Calculated properties

1. MgHfCuZn(110) slab (#216), 6.7 Å thick film: r²SCAN surface energy γ 1.62 J m⁻²
2. Rh2ZnGe(110) slab (#225), 10.6 Å thick film: HSE12s (remark: doubtful: it includes the strain energy of another functional's geometry) surface energy γ 1.28 J m⁻²
3. MoCo2Pt(100) slab (#119), 7.3 Å thick film: EAM (force field) surface energy γ 2.26 J m⁻²
4. AgOF (C2/m), (010) surface, 9.6 Å film: r²SCAN+D3(BJ) surface energy γ 0.28 J m⁻²
5. Co3CuAl4 (P2/m), (110) surface, 11.5 Å film: GGA-PBEsol surface energy γ 1.98 J m⁻²
6. AuAsTe(010) slab (#2), 10.7 Å thick film: GGA-PBEsol surface energy γ 0.17 J m⁻²
7. Mg2CdZn2Se5 (I-4m2), (100) surface, 6.2 Å film: PBEsol+D3 (remark: doubtful: it includes the strain energy of another functional's geometry) surface energy γ 0.69 J m⁻²
8. Y2S2Se (Immm), (010) surface, 10.7 Å film: DFT-LDA surface energy γ 0.59 J m⁻²
9. Nb2VSe4(010) slab (#12), 6.9 Å thick film: r²SCAN (remark: not the ground state) surface energy γ 0.90 J m⁻²
10. CaLaZn(110) slab (#107), 10.2 Å thick film: GGA-PBEsol surface energy γ 0.78 J m⁻²
11. TiSbTe(001) slab (#71), 12.9 Å thick film: PET-MAD-S 1.6 (machine-learned potential) surface energy γ 1.44 J m⁻²
12. TiNiSi-type MnCoGe(001) slab, 14.0 Å thick film: GGA-PBEsol surface energy γ 2.38 J m⁻²
13. BaZnSn(11-20) slab (#194), 7.0 Å thick film: GAM (remark: doubtful: it includes the strain energy of another functional's geometry) surface energy γ 0.51 J m⁻²
14. ScNbRuRh (F-43m), (110) surface, 11.2 Å film: SevenNet-0 (machine-learned potential) surface energy γ 1.34 J m⁻²
15. MgAu8Al2 (C2/m), (100) surface, 13.8 Å film: WC (remark: doubtful: it includes the strain energy of another functional's geometry) surface energy γ 1.42 J m⁻²
16. BaCo2Ge2 (I4/mmm), (100) surface, 9.9 Å film: HSE (remark: doubtful: it includes the strain energy of another functional's geometry) surface energy γ 1.45 J m⁻²